{"compound": "O4 Ta1 Ti1", "space_group": "Cmm2", "system": "double counting: fixed, bands: r2scan, kelvin: 600, wavelength: 5000", "method": "r²SCAN+DMFT at 600 K with no U on the anions and a fixed double counting, paramagnetic, from the conductivity under 0.5 eV", "plasma energy of the conductivity under 0.5 eV by DMFT [eV]": 1.77}